triclinic CoO$_6$PdSr$_2$ (P$\bar{1}$, #2) | r2SCAN+U | plasma frequency ω$_p$: 1.13 eV | square root of the mean-square Fermi velocity: 0.84 ×10⁵ m/s | ρ$_0$ × λ: 35.8 ×10⁻¹⁶ Ω m² | lowest free-carrier plasma energy: 0.84 eV | max. plasma freq.: 1.36 eV | ρλ along the most favorable axis: 26.3 ×10⁻¹⁶ Ω m²
tetragonal Al$_3$NbNi$_{12}$ (P4/mmm, #123) | r2SCAN | plasma frequency ω$_p$: 2.31 eV | square root of the mean-square Fermi velocity: 2.17 ×10⁵ m/s | ρ$_0$ × λ: 24.5 ×10⁻¹⁶ Ω m² | lowest free-carrier plasma energy: 1.61 eV | max. plasma freq.: 2.59 eV | ρλ along the most favorable axis: 19.4 ×10⁻¹⁶ Ω m²
orthorhombic AsBiPd$_3$ (Immm, #71) | r2SCAN | plasma frequency ω$_p$: 4.28 eV | square root of the mean-square Fermi velocity: 5.31 ×10⁵ m/s | ρ$_0$ × λ: 15.2 ×10⁻¹⁶ Ω m² | lowest free-carrier plasma energy: 4.00 eV | max. plasma freq.: 4.69 eV | ρλ along the most favorable axis: 13.0 ×10⁻¹⁶ Ω m²
YIr4Si2 (P42/mnm) | r2SCAN | plasma frequency ω$_p$: 3.67 eV | square root of the mean-square Fermi velocity: 4.06 ×10⁵ m/s | ρ$_0$ × λ: 16.3 ×10⁻¹⁶ Ω m² | lowest free-carrier plasma energy: 3.02 eV | max. plasma freq.: 4.70 eV | ρλ along the most favorable axis: 9.64 ×10⁻¹⁶ Ω m²
rhombohedral Au$_2$La$_2$Pt$_{15}$ (R$\bar{3}$m, #166) | r2SCAN | plasma frequency ω$_p$: 3.44 eV | square root of the mean-square Fermi velocity: 3.52 ×10⁵ m/s | ρ$_0$ × λ: 16.2 ×10⁻¹⁶ Ω m² | lowest free-carrier plasma energy: 3.26 eV | max. plasma freq.: 3.78 eV | ρλ along the most favorable axis: 13.5 ×10⁻¹⁶ Ω m²
fluorite-type PtSn2 (Fm-3m) | r2SCAN | plasma frequency ω$_p$: 5.94 eV | square root of the mean-square Fermi velocity: 10.1 ×10⁵ m/s | ρ$_0$ × λ: 14.6 ×10⁻¹⁶ Ω m²
monoclinic GeP$_2$S$_3$Y$_6$ (C2/m, #12) | r2SCAN | plasma frequency ω$_p$: 4.23 eV | square root of the mean-square Fermi velocity: 7.84 ×10⁵ m/s | ρ$_0$ × λ: 22.2 ×10⁻¹⁶ Ω m² | lowest free-carrier plasma energy: 4.08 eV | max. plasma freq.: 4.33 eV | ρλ along the most favorable axis: 20.9 ×10⁻¹⁶ Ω m²
tetragonal AuPd$_3$Sn$_4$Sr$_2$ (P$\bar{4}$m2, #115) | r2SCAN | plasma frequency ω$_p$: 4.88 eV | square root of the mean-square Fermi velocity: 7.03 ×10⁵ m/s | ρ$_0$ × λ: 15.0 ×10⁻¹⁶ Ω m² | lowest free-carrier plasma energy: 3.30 eV | max. plasma freq.: 5.50 eV | ρλ along the most favorable axis: 11.6 ×10⁻¹⁶ Ω m²
monoclinic As$_2$Pd$_8$Sb (C2/m, #12) | r2SCAN | plasma frequency ω$_p$: 4.21 eV | square root of the mean-square Fermi velocity: 5.47 ×10⁵ m/s | ρ$_0$ × λ: 15.7 ×10⁻¹⁶ Ω m² | lowest free-carrier plasma energy: 3.34 eV | max. plasma freq.: 4.69 eV | ρλ along the most favorable axis: 13.1 ×10⁻¹⁶ Ω m²
Y3Ag2Zn2 (C2/m) | r2SCAN | plasma frequency ω$_p$: 3.00 eV | square root of the mean-square Fermi velocity: 3.75 ×10⁵ m/s | ρ$_0$ × λ: 21.7 ×10⁻¹⁶ Ω m² | lowest free-carrier plasma energy: 2.20 eV | max. plasma freq.: 3.65 eV | ρλ along the most favorable axis: 15.3 ×10⁻¹⁶ Ω m²
Y2ScGaO (P4/mmm) | r2SCAN | plasma frequency ω$_p$: 3.73 eV | square root of the mean-square Fermi velocity: 3.80 ×10⁵ m/s | ρ$_0$ × λ: 14.1 ×10⁻¹⁶ Ω m² | lowest free-carrier plasma energy: 3.67 eV | max. plasma freq.: 3.75 eV | ρλ along the most favorable axis: 13.8 ×10⁻¹⁶ Ω m²
CuZnIn2 (Amm2) | r2SCAN | plasma frequency ω$_p$: 8.75 eV | square root of the mean-square Fermi velocity: 13.8 ×10⁵ m/s | ρ$_0$ × λ: 9.10 ×10⁻¹⁶ Ω m² | lowest free-carrier plasma energy: 7.91 eV | max. plasma freq.: 9.49 eV | ρλ along the most favorable axis: 7.80 ×10⁻¹⁶ Ω m²
monoclinic Ag$_3$AuBa$_3$ (C2/m, #12) | r2SCAN | plasma frequency ω$_p$: 2.64 eV | square root of the mean-square Fermi velocity: 3.64 ×10⁵ m/s | ρ$_0$ × λ: 28.1 ×10⁻¹⁶ Ω m² | lowest free-carrier plasma energy: 2.33 eV | max. plasma freq.: 3.00 eV | ρλ along the most favorable axis: 23.9 ×10⁻¹⁶ Ω m²
orthorhombic RhSn$_4$Sr (Cmcm, #63) | r2SCAN | plasma frequency ω$_p$: 4.47 eV | square root of the mean-square Fermi velocity: 7.03 ×10⁵ m/s | ρ$_0$ × λ: 18.4 ×10⁻¹⁶ Ω m² | lowest free-carrier plasma energy: 3.79 eV | max. plasma freq.: 4.82 eV | ρλ along the most favorable axis: 15.6 ×10⁻¹⁶ Ω m²
Ca3Ag3Au (R-3) | r2SCAN | plasma frequency ω$_p$: 3.74 eV | square root of the mean-square Fermi velocity: 5.74 ×10⁵ m/s | ρ$_0$ × λ: 21.5 ×10⁻¹⁶ Ω m² | lowest free-carrier plasma energy: 3.60 eV | max. plasma freq.: 4.01 eV | ρλ along the most favorable axis: 19.5 ×10⁻¹⁶ Ω m²
tetragonal BiMg$_2$ (I4/mmm, #139) | r2SCAN | plasma frequency ω$_p$: 3.31 eV | square root of the mean-square Fermi velocity: 7.10 ×10⁵ m/s | ρ$_0$ × λ: 33.4 ×10⁻¹⁶ Ω m² | lowest free-carrier plasma energy: 2.84 eV | max. plasma freq.: 3.52 eV | ρλ along the most favorable axis: 31.4 ×10⁻¹⁶ Ω m²